First-principles data

Compound & System & Functional & Remark & Lower end of the Ir–Ir bond-length range [angstrom] & Longest Ir-Ir bond distance [angstrom] & Ir–W bond length to the adsorbate [angstrom] \\
\hline
bare (111)-oriented iridium surface & surface Ir atom (bonded to 9 Ir, and to W of the adsorbate; level with the adsorbate-free surface's top heavy atom) beside reacted WCl6 (split into Cl5W (on Ir) and Cl (on Ir)), coverage 0.98 per nm² & r²SCAN+rVV10 & other products may be lower & 2.69 & 2.78 & 2.47 \\